DFT results

According to r²SCAN, Ba2PdZn5 [Cmcm, no. 63] has an ωp of 3.05 eV, an rms electron group velocity at EF of 4.57 ×10⁵ m/s, a bulk resistivity × electron mean free path of 26.7 ×10⁻¹⁶ Ω m², a smallest principal plasma frequency of 2.61 eV, a maximum Drude plasma frequency of 3.38 eV and a product of resistivity and electron mean free path along the most favourable axis of 21.9 ×10⁻¹⁶ Ω m².